Simulation summary

cotunnite-type MnF2 (Pnma), (001) surface, 10.3 Å film by PBEsol+DMFT (remark: not the ground state; doubtful: the cells may differ in a second way, such as a distortion that only some of them made, so their differences needn't come from the stated change) -> theoretical band-gap energy 6.30 eV; vs experimental value: bulk MnF2 (rutile, P42/mnm): band gap = 9.0 eV
Au2Cu3, (001) film, about 15 Å thick by MS0 -> density of states within about 0.2 eV of the Fermi energy 0.291 states/eV per atom
IrCoPtAl(110) surface (No. 99), 3.9 Å slab by HISS -> total magnetic moment per atom 0.82 Bohr magnetons per atom
Zn2Al3 (No. 164), neutral B_i, calculated in a cell of 35 atoms by r²SCAN -> density of states within about 0.4 eV of the Fermi energy 0.306 states/eV per atom